Calculated properties

Q: What does HSE06 give for a neutral Zr-on-Pd antisite defect (ZrPd) (site 1 of 5) in ordered Zr0.25Ti0.75Pd3 (P4/mmm, no. 123) (32-atom cell)?
A: The density of states N(E) averaged over approximately EF ± 0.4 eV is 0.291 states/eV per atom.